1. K5CuAs2 (R-3m): HSE06 electron band mass 0.21 mₑ
2. Al$_{2}$SeSCl$_{2}$ (Pm, #6), -1.2% axial strain in the [010] direction: TASK (remark: doubtful) electron band mass 0.48 mₑ
3. Ba$_{2}$SrZr$_{2}$TiO$_{9}$ (P$\bar{3}$m1, #164), cell parameters taken from Ba$_{2}$SrZr$_{2}$PbO$_{9}$: r2SCAN electron band mass 0.76 mₑ
4. Ruddlesden-Popper distrontium stannate (I4/mmm, #139), at p = 3 GPa: r2SCAN electron band mass 0.37 mₑ
5. HfSn$_{2}$SiO$_{8}$ (Pmm2, #25): r2SCAN electron band mass 0.32 mₑ
6. rhombohedral bismuth iron oxide (R3c, #161), +6.75% shear deformation between [1$\bar{1}$00] and [0001]: PBEsol (remark: doubtful) electron band mass 6.86 mₑ
7. defect chalcopyrite CdAl2Se4 (I-4), +1.6% biaxial strain in the (001) plane: LDA electron band mass 0.18 mₑ
8. orthorhombic MgSiN2 (Pna21), -0.8% uniaxial strain along [001]: r2SCAN electron band mass 0.36 mₑ
9. Sr2Al3GaSe8 (Pm): PBEsol (remark: doubtful) electron band mass 0.52 mₑ
10. cadmium carbodiimide (R$\bar{3}$m, #166), under biaxial strain of -2.4% in the (0001) plane, other dimensions fixed: HSE06 electron band mass 0.67 mₑ
11. PbGe3O8 (C2/m), +1.6% uniaxial strain along [010]: SCAN electron band mass 0.17 mₑ
12. KNaTa2O6 (Amm2): LDA (remark: doubtful) electron band mass 0.39 mₑ
13. RbIn$_{2}$TlSe$_{4}$ (rubidium indium thallium selenide) (P$\bar{6}$m2, #187): rMS-RPBEl electron band mass 0.33 mₑ
14. elemental sulfur (P2$_{1}$/c, #14), at p = 4 GPa: AK13 electron band mass 1.37 mₑ
15. Mg$_{6}$GeO$_{8}$ (Fm$\bar{3}$m, #225), biaxial ε$_{∥}$ = +1.6%, (001) plane: HSE06 electron band mass 0.36 mₑ
16. Ag$_{4}$SiGeS$_{6}$ (P1, #1), +2% strain along [100], no Poisson relaxation: PBEsol electron band mass 0.14 mₑ